First-principles data

GGA-PBEsol predicts that AlIn3N2PAs (P1, #1) (-2% uniaxial strain along [001]) (remark: without LO-TO splitting) has a highest optical phonon frequency at Γ of 658 1/cm.
r²SCAN gives SrPbF6 (R-3) (+2.25% shear strain between [1-100] and [11-20]) (remark: without LO-TO splitting) a highest optical phonon frequency at Γ of 555 1/cm.
GGA-PBEsol gives RuNiGaSi (Pmmm, #47) (remark: without LO-TO splitting) a highest optical phonon frequency at Γ of 328 1/cm.
PET-MAD-S 1.6 (machine-learned potential) predicts that ordered Mg0.4Cd0.2Hg0.4Te (R3m, #160) (remark: without LO-TO splitting) has a highest optical phonon frequency at Γ of 277 1/cm.
r²SCAN predicts that MgRh2O6 (P-31m, #162) (remark: without LO-TO splitting) has a highest optical phonon frequency at Γ of 596 1/cm.
HSE predicts that A15 Nb3Rh (+1.5% biaxial strain in the (001) plane, other dimensions held) (remark: without LO-TO splitting) has a highest optical phonon frequency at Γ of 314 1/cm.
PET-OMat-S (machine-learned potential) gives infinite-layer LaNiO2 (-0.8% biaxial strain in the (001) plane) (remark: without LO-TO splitting) a highest optical phonon frequency at Γ of 553 1/cm.
HSE predicts that Zr3MoSi2 (Cmmm, #65) (remark: without LO-TO splitting) has a highest optical phonon frequency at Γ of 348 1/cm.